Calculated properties

With hybrid DFT (HSE06), we obtain for layer-ordered wurtzite AlN with B on 25% of cation sites, filling one basal plane after the next adjacent one (stress-free, Al36B12N48 cell, single domain) (remark: not checked against measurements) an elastic constant C11 of 357 GPa, an elastic constant C12 of 116 GPa, an elastic constant C13 of 117 GPa, an elastic constant C33 of 414 GPa and an elastic constant C44 of 115 GPa.
Calculations on polar orthorhombic (Pca21) HfO2 with Ce on 6.25% of the cation sites ((001) film at +3% biaxial strain, one quasi-random Hf30Ce2O64 cell, single domain, axis 1 the long one and 3 along the polarization as counted from fluorite) with DFT (r2SCAN) (remark: not checked against measurements) yield an elastic constant C11 of 4 GPa, an elastic constant C22 of 327 GPa, an elastic constant C33 of 318 GPa, an elastic constant C23 of 82 GPa, an elastic constant C13 of -19 GPa and an elastic constant C12 of -29 GPa.
With DFT (LDA), we obtain for wurtzite ZnO with Na on 4.17% of the cation sites and Sc on 4.17% of the cation sites (stress-free, one quasi-random Zn44Na2Sc2O48 cell, single domain) (remark: not checked against measurements) an elastic constant C11 of 210 GPa, an elastic constant C12 of 133 GPa, an elastic constant C13 of 119 GPa, an elastic constant C33 of 209 GPa and an elastic constant C44 of 36 GPa.
Calculations on polar orthorhombic (Pca21) Hf₀.₅Zr₀.₅O₂ with Zn on 3.12% of the cation sites and compensating vacancies on 1.56% of the O sites ((001) film at -2% biaxial strain, one quasi-random Zr16Hf15ZnO63 cell, single domain, axis 1 the long one and 3 along the polarization as counted from fluorite) with DFT (r2SCAN) (remark: not checked against measurements) yield an elastic constant C11 of 423 GPa, an elastic constant C22 of 392 GPa, an elastic constant C33 of 415 GPa, an elastic constant C23 of 148 GPa, an elastic constant C13 of 131 GPa and an elastic constant C12 of 184 GPa.